PBE0-D3(BJ)//ωB97X-D3(BJ) gives the gas-phase reaction MoCl5 + cyclo[OSiH2OSiH2] → Mo(OSiH2OSiH2Cl)Cl4 (second reactant: a molecular model of a siloxane ring of two Si; surface modeled: silica) (remark: not checked against measurements) an activation enthalpy ΔH‡ at 298 K for the doublet pathway from isolated reactants of -43.7 kJ/mol.